DFT results

Formula; Case; Theory; Remark; Effective piezoelectric coefficient d33,f of a clamped film along c [pm/V]
polar orthorhombic (Pca21) ZrO2 with Ge on 12.5% of the cation sites, with the dopants clustered on neighbouring sites; stress-free, Zr28Ge4O64 cell, single domain, axis 1 the long one and 3 along the polarization as counted from fluorite; LDA; not checked against measurements; -5.59